Calculated properties

We ran PBEsol on monoclinic (P21/c) HfO2 with La on 6.25% of the cation sites and H on 3.12% of the anion sites (stress-free, one quasi-random Hf30La2O62H2 cell) (remark: not checked against measurements) and found that its shortest pseudocubic lattice parameter is 5.128 Å, its intermediate pseudocubic lattice parameter is 5.205 Å and its longest pseudocubic axis is 5.285 Å.

We ran r²SCAN+rVV10 on polar orthorhombic (Pca21) HfO2 with La on 6.25% of the cation sites and compensating vacancies on 1.56% of the O sites (epitaxial constraint: polar phase (111), biaxial strain +1%, orientation of lowest energy for this phase, 1 SQS, Hf30La2O63) (remark: not checked against measurements) and found that its shortest pseudocubic lattice parameter is 5.066 Å, its intermediate pseudocubic lattice parameter is 5.109 Å and its longest pseudocubic axis is 5.284 Å.

We ran r²SCAN+rVV10 on monoclinic (P21/c) HfO2 with Y on 12.5% of the cation sites and compensating vacancies on 3.12% of the O sites (clamped to the polar phase's (001) plane at +2% biaxial strain, in its own lowest orientation, one quasi-random Hf28Y4O62 cell) (remark: not checked against measurements) and found that its shortest pseudocubic lattice parameter is 5.150 Å, its intermediate pseudocubic lattice parameter is 5.158 Å and its longest pseudocubic axis is 5.349 Å.

We ran r²SCAN+rVV10 on HfO2 in the orthorhombic Pbcn structure with 6.25% Sc on the cation sublattice and 1.56% charge-compensating vacancies on the O sublattice (epitaxial constraint: polar phase (001), biaxial strain 0%, orientation of lowest energy for this phase, 1 SQS, Hf30Sc2O63) (remark: not checked against measurements) and found that its shortest pseudocubic lattice parameter is 5.019 Å, its intermediate pseudocubic lattice parameter is 5.224 Å and its longest pseudocubic axis is 5.575 Å.